Simulation summary

rev-vdW-DF2 on r2SCAN+rVV10 geometries gives one tungsten atom on an unsupported 1H-phase MoS₂ monolayer with one sulfur vacancy on the upper side (remark: not checked against measurements; from below, a trap on the path costs more to leave; assumes that the spin changes freely) a permeation barrier through the sheet from the upper side, relative to the adsorption site where the atom lands of 2.95 eV and a bottom-to-top penetration barrier (E_b) from the as-landed adsorbed state of 2.51 eV.
RPBE on r2SCAN+rVV10 geometries predicts that a single Sn atom on free-standing graphene with a mono-H-terminated divacancy (4 rim atoms, one H each) (remark: not checked against measurements) has a barrier to cross the sheet from its landing position of 2.57 eV.
rev-vdW-DF2 on r2SCAN+rVV10 geometries predicts that isolated Cs atom on a suspended pristine GaS monolayer (remark: not checked against measurements) has a barrier to cross the sheet from its landing position of 5.26 eV.
RPBE on r2SCAN+rVV10 geometries gives one W atom on free-standing monolayer h-BN with a single B vacancy, at 6% biaxial tension (remark: not checked against measurements; assumes that the spin changes freely; leaving the opening costs more) a barrier to cross the sheet from its landing position of 0.43 eV.
RPBE on rev-vdW-DF2 geometries predicts that Sb single atom on pristine 1H-phase TaS₂ monolayer, free-standing (remark: not checked against measurements) has a barrier to cross the sheet from its landing position of 4.99 eV.
rev-vdW-DF2 on r2SCAN+rVV10 geometries gives Mn single atom on pristine 1H-phase MoSe₂ monolayer, free-standing (remark: not checked against measurements; assumes that the spin changes freely) a barrier to cross the sheet from its landing position of 0.29 eV.
HSE06+rVV10 on r2SCAN+rVV10 geometries gives single Cs atom on freestanding 1H-WSe₂ monolayer with an Se divacancy formed by removing the top and bottom Se atoms of one column (remark: not checked against measurements) a barrier to cross the sheet from its landing position of 5.39 eV.
RPBE on rev-vdW-DF2 geometries gives single Zr atom on freestanding 1H-TaS₂ monolayer with an S divacancy formed by removing the top and bottom S atoms of one column (remark: not checked against measurements) a barrier to cross the sheet from its landing position of 2.67 eV.
rev-vdW-DF2 on r2SCAN+rVV10 geometries predicts that one Ti adatom on unsupported graphene with a divacancy whose 4 edge carbons are replaced in alternation by N and O (remark: not checked against measurements; leaving the opening costs more) has a barrier to cross the sheet from its landing position of 0.37 eV.
HSE06+rVV10 on r2SCAN+rVV10 geometries gives single Cu atom on freestanding monolayer 1H-MoS₂ with an O_S substitutional defect in the upper face (remark: not checked against measurements) a permeation barrier through the sheet from the upper side, relative to the adsorption site where the atom lands of 4.17 eV and a bottom-to-top penetration barrier (E_b) from the as-landed adsorbed state of 4.29 eV.
HSE06+rVV10 on r2SCAN+rVV10 geometries predicts that one Au atom on free-standing monolayer h-BN with a six-atom hole (one ring) whose 6 rim atoms each carry one H (remark: not checked against measurements) has a barrier to cross the sheet from its landing position of 0.84 eV.
rev-vdW-DF2 on r2SCAN+rVV10 geometries gives one In atom on free-standing 1L 1H-MoS₂ with a 21.8°-misoriented 5-7 tilt boundary with Mo-Mo bonds (remark: not checked against measurements) a barrier to cross the sheet from its landing position of 3.24 eV.
rev-vdW-DF2 on r2SCAN+rVV10 geometries predicts that Pb single atom on pristine 1H-phase WSe₂ monolayer, free-standing (remark: not checked against measurements; assumes that the spin changes freely) has a barrier to cross the sheet from its landing position of 6.22 eV.
rev-vdW-DF2 on r2SCAN+rVV10 geometries predicts that Al/h-BN free-standing monolayer with a pentagon-heptagon grain boundary, tilt angle 21.8°, homoelemental N-N bonds (one Al atom) (remark: not checked against measurements; a trap on the path costs more to leave; from below, a trap on the path costs more to leave; the highest hop lies on one face, not in the crossing) has a permeation barrier through the sheet from the upper side, relative to the adsorption site where the atom lands of 0.45 eV and a bottom-to-top penetration barrier (E_b) from the as-landed adsorbed state of 0.49 eV.
rev-vdW-DF2 on r2SCAN+rVV10 geometries gives single Sn atom on freestanding monolayer 1H-WS₂ with an O_S substitutional defect in the upper face (remark: not checked against measurements; assumes that the spin changes freely) a permeation barrier through the sheet from the upper side, relative to the adsorption site where the atom lands of 6.79 eV and a bottom-to-top penetration barrier (E_b) from the as-landed adsorbed state of 6.69 eV.
r2SCAN+rVV10 predicts that a single Mo atom on unsupported monolayer hexagonal BN with a one-ring, six-atom pore (remark: not checked against measurements; the atom falls into the opening, which then holds it; leaving the opening costs more) has a barrier to cross the sheet from its landing position of 0.00 eV.
HSE06+rVV10 on r2SCAN+rVV10 geometries predicts that one Sc atom on free-standing graphene with a divacancy whose 4 rim atoms are replaced by N (remark: not checked against measurements; leaving the opening costs more) has a barrier to cross the sheet from its landing position of 0.96 eV.
r2SCAN+rVV10 gives Cs single atom on pristine 1H-phase MoS₂ monolayer, free-standing (remark: not checked against measurements) a barrier to cross the sheet from its landing position of 14.05 eV.
RPBE on r2SCAN+rVV10 geometries predicts that one Ir atom on free-standing monolayer 1H-WSe2 with a vacancy of one W and three of its Se neighbours (cut from the upper face) (remark: not checked against measurements; leaving the opening costs more) has a bottom-to-top penetration barrier (E_b) from the as-landed adsorbed state of 0.06 eV.
r2SCAN+rVV10 predicts that a single Fe adatom on suspended graphene with a six-atom vacancy formed by removing one hexagonal ring (remark: not checked against measurements; the atom falls into the opening, which then holds it; leaving the opening costs more) has a barrier to cross the sheet from its landing position of 0.00 eV.
rev-vdW-DF2 on r2SCAN+rVV10 geometries gives one Rh atom on free-standing pristine graphene sheet under 6% biaxial tension (remark: not checked against measurements) a barrier to cross the sheet from its landing position of 3.95 eV.
RPBE on r2SCAN+rVV10 geometries gives one Y atom on free-standing monolayer 1H-MoS2 with a vacancy of one Mo and three of its S neighbours (cut from the upper face) (remark: not checked against measurements; assumes that the spin changes freely; leaving the opening costs more) a permeation barrier through the sheet from the upper side, relative to the adsorption site where the atom lands of 0.66 eV and a bottom-to-top penetration barrier (E_b) from the as-landed adsorbed state of 0.54 eV.
rev-vdW-DF2 on r2SCAN+rVV10 geometries predicts that single Li adatom on a free-standing h-BN monolayer containing a divacancy (remark: not checked against measurements; leaving the opening costs more) has a barrier to cross the sheet from its landing position of 0.50 eV.
rev-vdW-DF2 on r2SCAN+rVV10 geometries gives an isolated Ga adatom on free-standing graphene containing a Stone-Wales defect (remark: not checked against measurements) a barrier to cross the sheet from its landing position of 5.19 eV.
r2SCAN+rVV10 predicts that Cd single atom on pristine 1H-phase WS₂ monolayer, free-standing (remark: not checked against measurements) has a barrier to cross the sheet from its landing position of 8.61 eV.
HSE06+rVV10 on r2SCAN+rVV10 geometries predicts that single indium adatom on suspended monolayer ZrS₂ (1T polytype) without defects (remark: not checked against measurements; may not be converged) has a barrier to cross the sheet from its landing position of 5.19 eV.
RPBE on r2SCAN+rVV10 geometries gives one Sr adatom on free-standing graphene with a H-saturated four-atom hole (one C and its three neighbours removed), one H per each of 6 edge atoms (remark: not checked against measurements; leaving the opening costs more) a barrier to cross the sheet from its landing position of 0.98 eV.
rev-vdW-DF2 on r2SCAN+rVV10 geometries predicts that Pd single atom on pristine 1H-phase MoTe₂ monolayer, free-standing (remark: not checked against measurements) has a barrier to cross the sheet from its landing position of 0.99 eV.
rev-vdW-DF2 on r2SCAN+rVV10 geometries gives lone potassium atom on a free-standing one-layer 1H-MoS₂ membrane with a small pore of two neighbouring missing S columns (remark: not checked against measurements) a barrier to cross the sheet from its landing position of 5.24 eV.
r2SCAN+rVV10 gives one Al atom on free-standing graphene with a divacancy whose 4 rim atoms are replaced by O (remark: not checked against measurements; a trap on the path costs more to leave) a barrier to cross the sheet from its landing position of 1.11 eV.
r2SCAN+rVV10 gives one Pt atom on free-standing pristine monolayer GaS (remark: not checked against measurements; a trap on the path costs more to leave) a barrier to cross the sheet from its landing position of 0.99 eV.
rev-vdW-DF2 on r2SCAN+rVV10 geometries predicts that one Cs atom on free-standing graphene with a four-atom hole (one C and its three neighbours) (remark: not checked against measurements) has a barrier to cross the sheet from its landing position of 6.96 eV.